Calculated properties

amorphous gallium zinc oxide with an atomic Ga:Zn ratio of 1:2, Zn atom (bonded to 3 O; to 4 O without the defect; 1.45 Å from the defect) at an O vacancy (charge 0; the missing O was bonded to 4 Zn; nearest metals Zn at 1.4 Å, Zn at 1.4 Å, Zn at 1.7 Å, Zn at 3.1 Å and Zn at 3.4 Å)
functional: DFT-r2SCAN
remark: not checked against measurements; a learned potential made the glass; with the core hole its sign may differ
initial-state contribution to the Zn 1s binding energy shift from the average over Zn atoms in the defect-free film: 0.56 eV
change in the atom's initial-state Zn 1s binding energy on introducing the defect: 0.50 eV

amorphous InGaZnO_x (In/Ga/Zn molar ratio 2/1/3), Zn atom (bonded to 4 O; 2.42 Å from the defect) at an O vacancy (charge +2; the missing O was bonded to 2 Ga and 2 Zn; nearest metals Ga at 2.1 Å, Zn at 2.2 Å, Zn at 2.4 Å, Ga at 2.4 Å and Zn at 3.2 Å)
functional: DFT-r2SCAN
remark: not checked against measurements; a learned potential made the glass; without the cell's charged background, about 0.2 eV higher per unit of positive charge; with the core hole its sign may differ
initial-state contribution to the Zn 1s binding energy shift from the average over Zn atoms in the defect-free film: -0.04 eV
change in the atom's initial-state Zn 1s binding energy on introducing the defect: 0.62 eV

amorphous InGaZnO_x (In/Ga/Zn molar ratio 1/1/4), Zn atom (bonded to 4 O; 3.93 Å from the defect) at an O vacancy with one H 4.2 Å away (charge -1; as H on metal; the missing O was bonded to 4 Zn; the metals nearest to the vacant site are Zn at 1.5 Å, Zn at 1.7 Å, In at 2.1 Å, Zn at 2.7 Å and Zn at 3.3 Å)
functional: DFT-r2SCAN
remark: not checked against measurements; a learned potential made the glass; it may ionize in a larger cell; metals trap two of the electrons, and in HSE06 such forms are almost never as stable as charge +1; without the cell's charged background, about 0.2 eV higher per unit of positive charge; with the core hole its sign may differ
initial-state contribution to the Zn 1s binding energy shift from the average over Zn atoms in the defect-free film: 0.03 eV
change in the atom's initial-state Zn 1s binding energy on introducing the defect: 0.08 eV

amorphous indium zinc oxide with an atomic In:Zn ratio of 1:2, Zn atom (bonded to 4 O; 3.79 Å from the defect) at an O vacancy (charge +2; the missing O was bonded to 1 In and 3 Zn; nearest metals Zn at 2.0 Å, Zn at 2.1 Å, Zn at 2.5 Å, In at 2.8 Å and In at 2.9 Å)
functional: DFT-r2SCAN
remark: not checked against measurements; a learned potential made the glass; includes a lasting rearrangement of the glass; without the cell's charged background, about 0.2 eV higher per unit of positive charge; with the core hole its sign may differ
initial-state contribution to the Zn 1s binding energy shift from the average over Zn atoms in the defect-free film: 0.28 eV
change in the atom's initial-state Zn 1s binding energy on introducing the defect: 0.24 eV

amorphous indium zinc oxide with an atomic In:Zn ratio of 1:3, Zn atom (bonded to 3 O; to 4 O without the defect; 1.80 Å from the defect) at an O vacancy holding one H (charge -1; as H on metal; the missing O was bonded to 3 In and 1 Zn; nearest metals Zn at 1.8 Å, In at 1.9 Å, Zn at 2.0 Å, In at 2.8 Å and In at 3.7 Å)
functional: DFT-r2SCAN
remark: not checked against measurements; a learned potential made the glass; it may ionize in a larger cell; metals trap two of the electrons, and in HSE06 such forms are almost never as stable as charge +1; includes a lasting rearrangement of the glass; without the cell's charged background, about 0.2 eV higher per unit of positive charge; with the core hole its sign may differ
initial-state contribution to the Zn 1s binding energy shift from the average over Zn atoms in the defect-free film: 0.68 eV
change in the atom's initial-state Zn 1s binding energy on introducing the defect: 0.80 eV

amorphous InGaZnO_x (In/Ga/Zn molar ratio 5/1/6), Zn atom (bonded to 5 O; 3.48 Å from the defect) at an O vacancy (charge +2; the missing O was bonded to 2 In and 2 Zn; nearest metals Zn at 2.1 Å, In at 2.2 Å, In at 2.3 Å, Zn at 2.4 Å and Zn at 3.2 Å)
functional: DFT-r2SCAN
remark: not checked against measurements; a learned potential made the glass; without the cell's charged background, about 0.2 eV higher per unit of positive charge; with the core hole its sign may differ
initial-state contribution to the Zn 1s binding energy shift from the average over Zn atoms in the defect-free film: 0.16 eV
change in the atom's initial-state Zn 1s binding energy on introducing the defect: 0.01 eV

amorphous InGaZnO_x (In/Ga/Zn molar ratio 4/1/1), Zn atom (bonded to 4 O; 2.31 Å from the defect) at an O vacancy holding two H (charge 0; as two H on metals; the missing O was bonded to 3 In; nearest metals In at 2.1 Å, In at 2.2 Å, In at 2.2 Å, In at 3.0 Å and In at 3.4 Å)
functional: DFT-r2SCAN
remark: not checked against measurements; a learned potential made the glass; with the core hole its sign may differ
initial-state contribution to the Zn 1s binding energy shift from the average over Zn atoms in the defect-free film: 0.22 eV
change in the atom's initial-state Zn 1s binding energy on introducing the defect: 0.09 eV

amorphous indium zinc oxide with an atomic In:Zn ratio of 1:5, Zn atom (bonded to 4 O; 3.69 Å from the defect) at interstitial H (charge -1; as H on metal; nearest metals Zn at 1.7 Å, Zn at 1.7 Å, Zn at 2.9 Å, Zn at 3.1 Å and Zn at 3.2 Å)
functional: DFT-r2SCAN
remark: not checked against measurements; a learned potential made the glass; usually not the lowest form at this charge; without the cell's charged background, about 0.2 eV higher per unit of positive charge; with the core hole its sign may differ
initial-state contribution to the Zn 1s binding energy shift from the average over Zn atoms in the defect-free film: 0.09 eV
change in the atom's initial-state Zn 1s binding energy on introducing the defect: 0.04 eV

amorphous InGaZnO_x (In/Ga/Zn molar ratio 5/1/3), Zn atom (bonded to 4 O; 3.49 Å from the defect) at an O vacancy with one H 2.5 Å away (charge -1; as H on metal; the missing O was bonded to 2 In, 1 Ga and 1 Zn; the metals nearest to the vacant site are In at 1.8 Å, In at 1.9 Å, In at 2.7 Å, In at 3.3 Å and Ga at 3.6 Å)
functional: DFT-r2SCAN
remark: not checked against measurements; a learned potential made the glass; it may ionize in a larger cell; metals trap two of the electrons, and in HSE06 such forms are almost never as stable as charge +1; without the cell's charged background, about 0.2 eV higher per unit of positive charge; with the core hole its sign may differ
initial-state contribution to the Zn 1s binding energy shift from the average over Zn atoms in the defect-free film: 0.17 eV
change in the atom's initial-state Zn 1s binding energy on introducing the defect: -0.01 eV

amorphous gallium zinc oxide with an atomic Ga:Zn ratio of 1:5, Zn atom (with a share of the trapped electrons; neighbours O at 1.87 Å; nearest metal Zn at 2.45 Å; 3.75 Å from the defect) at an O vacancy holding one H (charge -1; as H on metal; the missing O was bonded to 2 Ga and 1 Zn; nearest metals Ga at 1.6 Å, Zn at 2.0 Å, Ga at 2.9 Å, Zn at 3.0 Å and Zn at 3.3 Å)
functional: DFT-r2SCAN
remark: not checked against measurements; a learned potential made the glass; metals trap two of the electrons, and in HSE06 such forms are almost never as stable as charge +1; without the cell's charged background, about 0.2 eV higher per unit of positive charge; with the core hole its sign may differ
initial-state contribution to the Zn 1s binding energy shift from the average over Zn atoms in the defect-free film: 0.93 eV
change in the atom's initial-state Zn 1s binding energy on introducing the defect: 0.65 eV

amorphous gallium zinc oxide with an atomic Ga:Zn ratio of 2:1, Zn atom (bonded to 4 O; 3.85 Å from the defect) at an O vacancy holding two H (charge +2; as one H on metal and a hydroxyl; the missing O was bonded to 2 Ga and 2 Zn; nearest metals Ga at 1.9 Å, Zn at 1.9 Å, Ga at 2.4 Å, Zn at 2.5 Å and Zn at 3.3 Å)
functional: DFT-r2SCAN
remark: not checked against measurements; a learned potential made the glass; without the cell's charged background, about 0.2 eV higher per unit of positive charge; with the core hole its sign may differ
initial-state contribution to the Zn 1s binding energy shift from the average over Zn atoms in the defect-free film: 0.47 eV
change in the atom's initial-state Zn 1s binding energy on introducing the defect: 0.08 eV

amorphous indium zinc oxide with an atomic In:Zn ratio of 2:1, Zn atom (neighbours O at 1.90, 2.03 and 2.06 Å; H at 1.70 Å; nearest metal Zn at 2.83 Å; 1.7 Å from the defect) at two interstitial H from a split H2 (charge 0; as one H on metal and a hydroxyl; the metals nearest to either H are Zn at 1.7 Å, In at 2.1 Å, In at 2.6 Å, In at 2.8 Å and In at 2.9 Å)
functional: DFT-r2SCAN
remark: not checked against measurements; a learned potential made the glass; with the core hole its sign may differ
initial-state contribution to the Zn 1s binding energy shift from the average over Zn atoms in the defect-free film: 0.50 eV
change in the atom's initial-state Zn 1s binding energy on introducing the defect: 0.09 eV

amorphous indium zinc oxide with an atomic In:Zn ratio of 1:1, Zn atom (bonded to 4 O; 2.59 Å from the defect) at an O vacancy holding two H (charge +2; as one H on metal and a hydroxyl; the missing O was bonded to 3 In and 1 Zn; nearest metals Zn at 1.8 Å, In at 2.2 Å, In at 2.3 Å, In at 2.8 Å and In at 3.0 Å)
functional: DFT-r2SCAN
remark: not checked against measurements; a learned potential made the glass; without the cell's charged background, about 0.2 eV higher per unit of positive charge; with the core hole its sign may differ
initial-state contribution to the Zn 1s binding energy shift from the average over Zn atoms in the defect-free film: 0.12 eV
change in the atom's initial-state Zn 1s binding energy on introducing the defect: 0.15 eV

amorphous gallium zinc oxide with an atomic Ga:Zn ratio of 1:1, Zn atom (bonded to 4 O; 3.53 Å from the defect) at interstitial H (charge -1; as a hydroxyl; nearest metals Zn at 2.4 Å, Zn at 2.5 Å, Ga at 2.6 Å, Ga at 2.7 Å and Zn at 2.7 Å)
functional: DFT-r2SCAN
remark: not checked against measurements; a learned potential made the glass; metals trap two of the electrons; includes a lasting rearrangement of the glass; without the cell's charged background, about 0.2 eV higher per unit of positive charge; with the core hole its sign may differ
initial-state contribution to the Zn 1s binding energy shift from the average over Zn atoms in the defect-free film: -0.26 eV
change in the atom's initial-state Zn 1s binding energy on introducing the defect: -0.21 eV

amorphous gallium zinc oxide with an atomic Ga:Zn ratio of 5:1, Zn atom (bonded to 4 O and 1 H; to 5 O without the defect; 2.02 Å from the defect) at interstitial H (charge -1; as H on metal; nearest metals Ga at 1.5 Å, Zn at 2.0 Å, Ga at 3.0 Å, Ga at 3.3 Å and Ga at 3.3 Å)
functional: DFT-r2SCAN
remark: not checked against measurements; a learned potential made the glass; usually not the lowest form at this charge; includes a lasting rearrangement of the glass; without the cell's charged background, about 0.2 eV higher per unit of positive charge; with the core hole its sign may differ
initial-state contribution to the Zn 1s binding energy shift from the average over Zn atoms in the defect-free film: -0.09 eV
change in the atom's initial-state Zn 1s binding energy on introducing the defect: 0.00 eV

amorphous InGaZnO_x (In/Ga/Zn molar ratio 1/3/6), Zn atom (bonded to 4 O; 3.18 Å from the defect) at an O vacancy (charge +2; the missing O was bonded to 1 Ga and 3 Zn; nearest metals Zn at 2.3 Å, Zn at 2.5 Å, Zn at 2.6 Å, Ga at 2.8 Å and Zn at 3.2 Å)
functional: DFT-r2SCAN
remark: not checked against measurements; a learned potential made the glass; includes a lasting rearrangement of the glass; without the cell's charged background, about 0.2 eV higher per unit of positive charge; with the core hole its sign may differ
initial-state contribution to the Zn 1s binding energy shift from the average over Zn atoms in the defect-free film: -0.03 eV
change in the atom's initial-state Zn 1s binding energy on introducing the defect: 0.01 eV

amorphous InGaZnO_x (In/Ga/Zn molar ratio 2/1/1), Zn atom (bonded to 4 O; 3.36 Å from the defect) at an O vacancy with one H 2.1 Å away (charge -1; as H on metal; the missing O was bonded to 2 Ga and 1 Zn; the metals nearest to the vacant site are Ga at 1.6 Å, Zn at 1.9 Å, Ga at 1.9 Å, Ga at 2.7 Å and Zn at 3.4 Å)
functional: DFT-r2SCAN
remark: not checked against measurements; a learned potential made the glass; it may ionize in a larger cell; metals trap two of the electrons, and in HSE06 such forms are almost never as stable as charge +1; without the cell's charged background, about 0.2 eV higher per unit of positive charge; with the core hole its sign may differ
initial-state contribution to the Zn 1s binding energy shift from the average over Zn atoms in the defect-free film: 0.20 eV
change in the atom's initial-state Zn 1s binding energy on introducing the defect: 0.01 eV

InGaZnO4 in the amorphous state, Zn atom (with a share of the trapped electrons; neighbours O at 1.98, 2.01 and 2.10 Å; nearest metal Ga at 2.50 Å; 1.64 Å from the defect) at an O vacancy with one H 2.2 Å away (charge -1; as H on metal; the missing O was bonded to 1 Ga and 2 Zn; the metals nearest to the vacant site are Zn at 1.6 Å, Ga at 1.7 Å, Zn at 1.7 Å, Zn at 2.7 Å and Zn at 3.3 Å)
functional: DFT-r2SCAN
remark: not checked against measurements; a learned potential made the glass; it may ionize in a larger cell; metals trap two of the electrons, and in HSE06 such forms are almost never as stable as charge +1; without the cell's charged background, about 0.2 eV higher per unit of positive charge; with the core hole its sign may differ
initial-state contribution to the Zn 1s binding energy shift from the average over Zn atoms in the defect-free film: 0.68 eV
change in the atom's initial-state Zn 1s binding energy on introducing the defect: 0.81 eV

amorphous InGaZnO_x (In/Ga/Zn molar ratio 2/1/2), Zn atom (bonded to 5 O; 3.67 Å from the defect) at an O vacancy (charge +2; the missing O was bonded to 2 In, 1 Ga and 1 Zn; nearest metals Zn at 2.0 Å, Ga at 2.5 Å, In at 2.6 Å, In at 2.7 Å and Ga at 2.8 Å)
functional: DFT-r2SCAN
remark: not checked against measurements; a learned potential made the glass; without the cell's charged background, about 0.2 eV higher per unit of positive charge; with the core hole its sign may differ
initial-state contribution to the Zn 1s binding energy shift from the average over Zn atoms in the defect-free film: -0.19 eV
change in the atom's initial-state Zn 1s binding energy on introducing the defect: 0.31 eV